Compound & Space group & System & Method & Remark & Result \\
\hline
P21/c-phase Hf$_{0.5}$Zr$_{0.5}$O$_2$ with 6.25% of cation sites La, 3.12% of cation sites Si and 1.56% of O sites vacant to compensate charge & - & fully relaxed Zr$_{15}$Hf$_{14}$La$_2$SiO$_{63}$ supercell, one special quasi-random structure & HSE06 on r2SCAN+rVV10 geometries & not checked against measurements & offset of the highest occupied level from that of the polar Pca2_1 phase, aligned at the anions -0.07 eV; conduction-band-minimum shift from the polar Pca21 phase's value, anion-aligned 0.02 eV \\
gas-phase EI fragmentation pathway PtOCl + e⁻ → PtCl + O⁺ + 2e⁻ & - & - & ωB97M-V//ωB97X-D3(BJ) & not checked against measurements; a ground state's spin is unsure; spin-contaminated & minimum energy thermochemically required for the reaction at 0 K 17.39 eV \\
silicon-I & - & Sb substitutional next to an interstitial N atom, charge 0, Cs symmetry, local vibrational mode: the highest of 3 & r2SCAN & - & fraction of the mode's kinetic energy localized on the defect's N atom 0.80; kinetic energy distribution (KED) fraction for one silicon atom 1.71 Å from the defect's nitrogen 0.09; kinetic energy distribution (KED) fraction for one silicon atom 1.74 Å from the defect's nitrogen 0.09; kinetic energy distribution (KED) fraction for one silicon atom 1.79 Å from the defect's nitrogen 0.03; angle between ⟨111⟩ and the displacement of the defect N atom 5 degrees \\
gas-phase reaction ZnCl(O2CH) → ZnHCl + CO2 & - & - & PBE0-D3(BJ) & not checked against measurements & H$_{TS}$ − H$_{reactants}$ at 298 K, single step 138.5 kJ/mol; entropy of activation at 298 K and 1 bar (one step) 4 J/(mol K) \\
gas-phase reaction Sr(C5Me5)2 + H2O → Sr(C5Me5)(OH) + C5Me5H & - & - & transition-state theory on ωB97M(2)//PBE0-D3(BJ) & not checked against measurements; the saddle lies below the separated products; the reactants first form a complex; the barrier from the reactants' complex may be much higher & lg(k′/s⁻¹) at 200 °C and 100 Pa coreactant partial pressure, pseudo-first-order 2.8; lg(k′/s⁻¹) at 300 °C and 100 Pa coreactant partial pressure, pseudo-first-order 2.7; lg(k′/s⁻¹) at 400 °C and 100 Pa coreactant partial pressure, pseudo-first-order 2.7 \\
gas-phase reaction Si(allyl)H3 → SiH3 + allyl & - & - & a collision-limit estimate on CCSD(T)//PBE0-D3(BJ) & not checked against measurements; the program warned about an electronic state & log10 of the upper-bound first-order rate constant (s⁻¹) in the high-pressure limit at 200 °C -15.2; log10 of the upper-bound first-order rate constant (s⁻¹) in the high-pressure limit at 300 °C -9.4; log10 of the upper-bound first-order rate constant (s⁻¹) in the high-pressure limit at 400 °C -5.4 \\
perovskite phase of CaZrO$_3$ & - & (111) layer biaxially strained by 0%, P21/c space group, pseudocubic axes a, b, c sorted from shortest to longest & r2SCAN+rVV10 & not checked against measurements & lattice parameter a 3.979 Å; lattice constant b 4.024 Å; c-axis lattice constant 4.024 Å; formula unit volume V$_{fu}$ 64.43 Å^3; mean bridging-anion bond angle between neighbouring octahedra 145.3 degrees; max. cell-angle deviation from 90° 0.7 degrees \\
gaseous RuCp(allyl)(CO) & - & name: (allyl)(carbonyl)(cyclopentadienyl)ruthenium & binary-encounter-Bethe (BEB) theory on Hartree-Fock orbitals with an ωB97M-V threshold & not checked against measurements; Hartree-Fock's electronic state may differ from DFT's & total ionisation cross section σ$_{ion}$ for 50 eV electrons 23.8 Å²; total ionisation cross section σ$_{ion}$ for 70 eV electrons 25.5 Å²; total ionisation cross section σ$_{ion}$ for 100 eV electrons 25.1 Å²; total ionisation cross section σ$_{ion}$ for 200 eV electrons 20.3 Å²; total ionisation cross section σ$_{ion}$ for 500 eV electrons 12.1 Å²; total ionisation cross section σ$_{ion}$ for 1000 eV electrons 7.37 Å² \\
amorphous multicomponent oxide with In, Ga and Zn cations in a mole ratio of 2:1:3 & - & Ga atom (bonded to 4 O; to 5 O without the defect; 2.52 Å from the defect) at an O vacancy (charge +2; the missing O was bonded to 1 In, 1 Ga and 2 Zn; nearest metals Zn at 2.1 Å, Zn at 2.2 Å, In at 2.4 Å, Ga at 2.5 Å and In at 3.0 Å) & LAK on r2SCAN geometries & such values missed their lab check; a learned potential made the glass & nuclear quadrupole coupling constant C_Q of ⁷¹Ga -31.2 MHz \\
Hf$_{0.5}$Zr$_{0.5}$O$_2$ + 6.25 at.% Y (cation basis), orthorhombic Pbca, antipolar, with 1.56% of O sites empty to balance the dopant charge & - & film constrained in plane to the (001) net of the polar phase, biaxially strained by +1%, own lowest-energy orientation, alloy modeled by one Hf$_{15}$Zr$_{15}$Y$_2$O$_{63}$ SQS & r2SCAN+rVV10 & - & ECN(O) 3.4; mean bond distance of O to its bonded neighbours 2.147 Å \\
short-circuited TiN(111)/Al$_{0.67}$Sc$_{0.33}$N(0001)/TiN(111) capacitor with a wurtzite film and Ti-terminated electrodes & - & 8 cation planes thick, ordered alloy with zigzag chains of the rarer cation, rock-salt TiN strained to fit the film, single domain, with 1/3 N added for each outermost cation at its top interface, polarized away from the top interface & HSE06 band edges on the r2SCAN+rVV10 line-up & this method missed its lab check; the electrode is strained by up to 5.6%; an interface reacted; carriers spilled into the film in r2SCAN+rVV10, so barriers and fields reflect a pinned band edge, not the interface & Schottky barrier for electrons Φ$_{Bn}$ (P away from the contact) -0.04 eV; Φ$_n$ (P pointing toward the interface) 2.15 eV; Φ$_p$ (P pointing away from the interface) 4.41 eV; Schottky barrier for holes Φ$_{Bp}$ (P toward the contact) 2.22 eV \\
gas-phase dissociative ionization e⁻ + HfCp2(OMe)2 → HfCp2(OMe)⁺ + OCH3 + 2 e⁻ & - & - & B2GP-PLYP-D3(BJ)//ωB97X-D3(BJ) & not checked against measurements & minimum energy thermochemically required for the reaction at 0 K 9.77 eV \\
gas-phase dissociative ionization e⁻ + InEtCl2 → InCl2 + C2H5⁺ + 2 e⁻ & - & - & r2SCAN-D4//ωB97X-D3(BJ) & not checked against measurements & minimum energy thermochemically required for the reaction at 0 K 10.49 eV \\
reaction Ni(CH2CHCH2)(Cp)* → Ni(Cp)* + CH2CHCH2* on Al/Ni-terminated NiAl(110) precovered with 2.1 CH2CHCH2 per nm² & - & A = 0.94 nm² & RPBE//rev-vdW-DF2 & DFT didn't follow the whole path; the clean surface's value is doubtful & transition-state energy relative to that on the clean surface, both referenced to the gas phase -0.13 eV \\
sulfur vacancy in an isolated 2H-phase MoS$_2$ monolayer stretched biaxially by 4% & - & - & HSE06 & not checked against measurements & q = 0 formation energy w.r.t. α-S 3.43 eV; neutral-state formation energy at the Mo-rich chemical potential limit 2.05 eV; neutral-state formation energy at the S-rich chemical potential limit 3.43 eV \\
CF bound to hydroxylated monoclinic HfO$_2$($\bar{1}$11), areal OH densities: terminal 2.3/nm², bridging 2.3/nm² & - & adsorbed without dissociation, 0.76/nm² & rev-vdW-DF2//r2SCAN+rVV10 & not checked against measurements; at best metastable, as a reacted form is lower in r2SCAN+rVV10 & electronic adsorption energy ΔE$_{ads}$, exothermic negative -2.27 eV \\
reduced-density amorphous InGaZnO$_4$ (ρ = 5.53 g cm⁻³) & - & In atom (bonded to 4 O and 1 H; to 5 O without the defect; 2.13 Å from the defect) at an O vacancy holding two H (charge +2; as one H on metal and a hydroxyl; the missing O was bonded to 2 In and 2 Zn; nearest metals In at 1.9 Å, In at 2.1 Å, Zn at 2.4 Å, Zn at 3.1 Å and Ga at 3.6 Å) & LAK on r2SCAN geometries & such values missed their lab check, which had only other elements; a learned potential made the glass & ¹¹⁵In quadrupole coupling C_Q (eQV_zz/h) -207 MHz \\
dissociative electron ionisation of isolated Mo(O)H$_2$ to MoH$_2$⁺ + O + 2e⁻ (cation rearranged) & - & - & PBE0-D3(BJ)//ωB97X-D3(BJ) & not checked against measurements & minimum energy thermochemically required for the reaction at 0 K 13.28 eV \\
surface product of Mo(NMe2)4 + O-H* → O-Mo(NMe2)3* + NHMe2 on a-SiO$_2$ with 4.1 OH sites per square nanometer & - & reaction Mo(NMe2)3* + H2 → MoH(NMe2)2* + HNMe2, supercell area of 1.45 nm² & r2SCAN+rVV10 & a structure isn't fully relaxed; one patch of a glass that a learned potential made; the slab has a lower form & d$_{TS}$(H–N) of the bond formed in the reaction 1.28 Å; d$_{TS}$(Mo–H) of the bond formed in the reaction 1.83 Å; H-H separation in the transition state, bond broken in the reaction 1.09 Å; d$_{TS}$(Mo–N) of the bond cleaved in the reaction 2.05 Å; lower bound on ν$_{imag}$ of the transition state 1115 cm⁻¹; zero-point correction to the TS energy referenced to the separated reactants 0.13 eV \\
Si2ON2 & Cmc21 & Ge on Si's site & DD-RSH-CAM & this charge state isn't settled & nearest-neighbour distance d$_{NN}$ of Ge (neighbour: O), charge +1 1.75 Å; germanium displacement from the lattice site in the +1 charge state 0.04 Å; nearest-neighbour distance d$_{NN}$ of Ge (neighbour: O), charge 0 1.72 Å; germanium displacement from the lattice site in the 0 charge state 0.02 Å; nearest-neighbour distance d$_{NN}$ of Ge (neighbour: N), charge -2 1.90 Å; germanium displacement from the lattice site in the -2 charge state 0.43 Å \\
a-HfO$_2$-coated a-SiO$_2$ & - & Si atom (bonded to 4 O at 1.60 to 1.64 Å; 7.4 Å from the defect's centre; 1.5 Å into the amorphous SiO2 from the interface) at interstitial H (charge +1; 5.7 Å into the amorphous SiO2 from the interface) in a stack & HSE06 ΔSCF & atoms' shifts narrowly missed their lab check; one small model of the interface; the frozen core made Si's shifts 12% too large in test molecules & Si 2p core-electron binding energy shift (ΔCEBE), zeroed at the interior average of the amorphous SiO$_2$ film without the defect 0.06 eV \\
zinc-blende indium arsenide & F$\bar{4}$3m & Ge on the In site, charge state +1, free-carrier scattering neglected, defect concentration 1 × 10²⁰ cm⁻³, T = 300 K, RTA & HSE06 (partly with r2SCAN force constants) + T-matrix and Boltzmann transport & the same calculation in r2SCAN missed its lab check on dopants that give free carriers; the defect's scattering is probably a little low & frequency below which phonons carry 50% of the heat 1.0 THz; Λ$_{ph}$ at 50% cumulative κ$_{ph}$ 460 nm \\
single gas-phase pair of neutral Mg and Ti atoms & - & state: lowest found, energy reference: free atoms & scalar-relativistic PBE0 & not checked against measurements & interaction energy ΔE$_{int}$ at 0.15 Å 9349.8 eV; interaction energy ΔE$_{int}$ at 0.2 Å 5350.7 eV; interaction energy ΔE$_{int}$ at 0.25 Å 3357.6 eV; interaction energy ΔE$_{int}$ at 0.3 Å 2277.8 eV; interaction energy ΔE$_{int}$ at 0.35 Å 1623.7 eV; interaction energy ΔE$_{int}$ at 0.4 Å 1141.2 eV \\
the reaction Ru(CH3)Cl3* → RuCl3* + CH3* on Al-terminated RuAl(100) & - & - & r2SCAN+rVV10//rev-vdW-DF2 & the same calculation in rev-vdW-DF2 missed its lab check; further bonds break past the saddle & activation energy from the adsorbed reactant 1.34 eV \\
amorphous In-Ga-Zn oxide (In:Ga:Zn = 1:1:2) & - & O atom (bonded to 1 Ga and 3 Zn; 3.21 Å from the defect) at interstitial H (charge -1; as H on metal; nearest metals Zn at 1.5 Å, In at 2.0 Å, In at 3.3 Å, Zn at 3.6 Å and In at 3.7 Å) & LAK on r2SCAN geometries & such values missed their lab check; a learned potential made the glass; usually not the lowest form at this charge; includes a lasting rearrangement of the glass; the sign means little, as η is near 1 & ¹⁷O NMR quadrupolar coupling parameter C_Q 1.94 MHz \\
aqueous hydrolysis of the germanium model compound GeF$_3$-GeH$_3$ at the Ge-Ge bond & - & pure water, 3 explicit water molecules added, via the associative pathway & ωB97M-V/SMD//B3LYP-D4 & this method missed its lab check; no saddle was found, so a constrained structure stands in for it & ΔE‡_el (separated reactants → TS1, Ge-O bond formation) -18.1 kJ/mol \\
4H-silicon carbide & - & Be on the C site, k-type C site, M = 2 μB (q = +2), M = 3 μB (q = +1), metastable structure at q = +2 & r2SCAN & it has rearranged away from the named sites; one charge is never the lowest (negative U); one vibration describes it poorly; such values missed their lab check & Huang–Rhys factor on the q = +2 potential energy surface, starting from the q = +1 structure 15; effective phonon energy ħΩ in charge state +2, along the +2/+1 configuration coordinate 51 meV; Huang–Rhys factor on the q = +1 potential energy surface, starting from the q = +2 structure 15; effective phonon energy ħΩ in charge state +1, along the +2/+1 configuration coordinate 76 meV; emission FWHM at 0 K for electron capture in charge state +2 0.29 eV \\
sphalerite-type GaN with Sc occupying 4.17% of the cation sublattice & - & fully relaxed Ga$_{46}$Sc$_2$N$_{48}$ supercell, one special quasi-random structure & LDA & not checked against measurements & energy above the wurtzite phase 15.0 meV per formula unit \\
Si adatom on the Ir/Si-terminated (010) surface of MnP-type IrSi & - & unreconstructed surface & PBEsol + transition-state theory with r2SCAN vibrations & the same calculation in r2SCAN missed its lab check on pure metals' adatoms; the perfect crystal would probably distort at 0 K; this ideal face wouldn't be stable in equilibrium; the crystal distorts easily, so it may depend on the cell; may not be converged with the cell's size & log10 of the surface mass-transport diffusivity δD (cm³/s) at 100 °C along [100], stoichiometric crystal -31.3; log10 of the surface mass-transport diffusivity δD (cm³/s) at 300 °C along [100], stoichiometric crystal -24.0; log10 of the surface mass-transport diffusivity δD (cm³/s) at 400 °C along [100], stoichiometric crystal -22.0 \\
tetragonal lead titanate & - & Y on the Ti site & r2SCAN & this charge state isn't settled & QTAIM charge of the Y atom with the defect in the +1 charge state 2.22 e; QTAIM charge of the Y atom with the defect in the -1 charge state 2.18 e \\
electron-impact cracking of CCl$_2$I$_2$ gas to CCl$_2$I⁺ + I + 2e⁻ & - & - & r2SCAN-D4//ωB97X-D3(BJ) & - & minimum energy thermochemically required for the reaction at 0 K 9.18 eV \\
amorphous Si$_3$N$_4$, surface groups: 4.3 NH$_2$/nm² + 4.3 NH/nm² & - & reaction [C2F3O2]* + MoO2Cl2 → Cl* + [C2F3O2]MoO2Cl at a full inhibitor layer of CF3COOH (bound by CF3COOH + NH2* → C2O2F3* + NH3; 3.4 per nm²), 1.16 nm² surface unit cell, gas-phase pressure of 10 Pa & transition-state theory on ωB97M-V//r2SCAN+rVV10 & not checked against measurements; its edge-sharing tetrahedra may be unusually reactive; one patch of a glass that a learned potential made; the slab has a lower form; with estimated vibrations & log10 of the net rate per site in s⁻¹ at 250 °C, for this reaction in the absence of competing ones -12.9; log10 of the net rate per site in s⁻¹ at 400 °C, for this reaction in the absence of competing ones -10.2; log10 of the net rate per site in s⁻¹ at 550 °C, for this reaction in the absence of competing ones -8.4 \\